Simulation summary

Calculations on a C atom (in C12H29N3Ta; bonded to N and 3 C) of the adsorbed product of the step O-H* + Ta(NtBu)(NEt2)3 → O-Ta(NtBu)(NEt2)2* + HNEt2 on hydroxyl-terminated α-Al2O3(0001) at a bridging OH coverage of 15.3 nm⁻² (coverage 0.73 × 10¹⁴ cm⁻²) with HSE06 ΔSCF on r2SCAN+rVV10 geometries (remark: not checked against measurements; the product may have lower forms) yield a core-level C 1s binding-energy shift (relative to C bonded to N and 3 C in gaseous Ta(NtBu)(NEt2)3) of -1.08 eV.
Calculations on a regular Si-Si bond near the interface of SiO2 on relaxed Si0.5Ge0.5(001) (0.7 Å into the Si0.5Ge0.5 from interface 2, total charge 0, reaction: Si-Si + H2O → Si-OH + H-Si) with r2SCAN+rVV10 + transition-state theory with a kT/h prefactor (remark: one path at one site in one model; not checked against measurements) yield a log10 of the zero-point-corrected forward rate per second (at 125 °C) of -6.6, a log10 of the zero-point-corrected forward rate per second (at 400 °C) of 1.6, a log10 of the zero-point-corrected reverse rate per second (at 125 °C) of -5.4 and a log10 of the zero-point-corrected reverse rate per second (at 400 °C) of 2.3.
Calculations on a C_In center in ordered In0.5Al0.5P (space group P-4m2) with r2SCAN yield a Bader charge of the C atom (defect charge +1) of -1.01 e, a Bader charge of the C atom (defect charge 0) of -1.49 e and a Bader charge of the C atom (defect charge -1) of -1.76 e.
Calculations on substitutional P (for Ni) at the NiAl(110)‖BLG coincidence interface (solute density one per 1.04 nm², 9:20 coincidence cell, 30° rotation, graphene strained by 0.8% and -1.2%) with rev-vdW-DF2 (remark: the same calculation in r2SCAN missed its lab check; an idealized interface, with no sites tried inside the graphene) yield a Rice-Wang change in the work of separation per solute atom (negative if embrittling) (solute on the NiAl fracture surface) of -0.03 eV.
Calculations on the gas-phase abstraction Hf(N(CH3)2)3Cp + H → Hf(CH3NCH2)(N(CH3)2)2Cp + H2 with PBE0-D3(BJ)//ωB97X-D3(BJ) (remark: the same calculation in ωB97M-V missed its lab check on activation energies) yield an activation enthalpy at 298 K (from separated reactants, doublet path) of -8.0 kJ/mol.
With LDA on r2SCAN+rVV10 geometries, we obtain for a ferroelectric Pca2_1 ZrO2(001) film sandwiched between Ti-terminated TiN(111) electrodes under short-circuit conditions (8 cation planes thick, rock-salt TiN strained to fit the film, abrupt single-domain model, polarization counted from cubic fluorite, with 1/2 O added and 1/2 H added for each outermost cation at its top interface, polarized away from the top interface) (remark: not checked against measurements; includes any change in the interface's reconstruction) an energy change from the stoichiometric interface (relative to O2 and H2 at 0 K, uncorrected) of -6.18 eV per OH added.
With r2SCAN+rVV10, we obtain for the ligand transfer F* + AlCl3 → Cl* + AlFCl2, which hands Cl to a top Si atom (originally bonded to 3 O and 1 F) on a-SiO2 surface, F surface density 4.1 nm⁻² (lateral cell area of 1.45 nm²) (remark: one patch of a glass that a learned potential made; the surface is metastable, as it has a lower form) a length of the new Cl-Si bond in the product of 2.01 Å.
With HISS, we obtain for a Hf_Ga center in 3C-GaP (spin magnetic moments of 1 and 2 μB in charge states 0 and -1, respectively) (remark: such values missed their lab check) a relaxation energy (charge 0, from the geometry of charge -1) of 0.07 eV, a Huang Rhys factor (charge 0, from the geometry of charge -1) of 2.8, an effective phonon energy (charge 0, along the 0/-1 configuration coordinate) of 21 meV, a relaxation energy (charge -1, from the geometry of charge 0) of 0.07 eV, a Huang Rhys factor (charge -1, from the geometry of charge 0) of 2.8 and an effective phonon energy (charge -1, along the 0/-1 configuration coordinate) of 21 meV.
With RPBE on r2SCAN+rVV10 geometries, we obtain for an orthorhombic (Pca2_1) ZrO2(001) ferroelectric capacitor with W(110) electrodes at zero bias (8 cation planes thick, bcc W strained to fit the film, abrupt single-domain model, polarization counted from cubic fluorite, with 1/2 O removed and 1/2 F added for each outermost cation at its top interface, polarized away from the top interface) (remark: not checked against measurements; includes any change in the interface's reconstruction) an energy change from the stoichiometric interface (relative to O2 and F2 at 0 K, uncorrected) of 0.23 eV per O replaced.
Calculations on (001)-oriented m-Hf0.5Zr0.5O2 (P21/c) between two iridium (110) electrodes shorted to each other (8 cation planes thick, ordered alloy, clamped to the polar phase's lattice, twofold axis a along the polar phase's long axis, fcc Ir strained to fit the film, abrupt single-domain model) with r2SCAN+rVV10 (remark: not checked against measurements) yield an out-of-plane electric field in the film (magnitude) of 0.0 MV/cm.
Calculations on an Ir_Ge center in Ge-I (net charge -1 per defect, number density 1 x 10^20/cm^3, scattering by free charge carriers excluded) with PBEsol (partly with r2SCAN force constants) + T-matrix and Boltzmann transport (remark: the same calculation in r2SCAN missed its lab check on dopants that give free carriers; rough, as its electronic state depends on the k-points; the host's gap nearly or wholly closes in this functional; the force constants are rough; sensitive to a small gap between the defect's levels) yield a mean phonon-defect scattering rate from the force-constant change alone (0.5 THz) of 6.0 ns⁻¹, a mean phonon-defect scattering rate from the force-constant change alone (1 THz) of 76 ns⁻¹, a mean phonon-defect scattering rate from the force-constant change alone (1.5 THz) of 24 ns⁻¹, a mean phonon-defect scattering rate from the force-constant change alone (2 THz) of 59 ns⁻¹, a mean phonon-defect scattering rate from the force-constant change alone (3 THz) of 58 ns⁻¹ and a mean phonon-defect scattering rate from the force-constant change alone (4 THz) of 8.2 ns⁻¹.
With LAK on r2SCAN geometries, we obtain for an In atom (bonded to 6 O at 2.10 to 2.45 Å) in amorphous In-Ga-Zn oxide (In:Ga:Zn = 3:1:1) (defect-free, quenched sample 6) (remark: such values missed their lab check, which had only other elements; a learned potential made the glass) a quadrupole coupling C_Q of ¹¹⁵In of -140 MHz.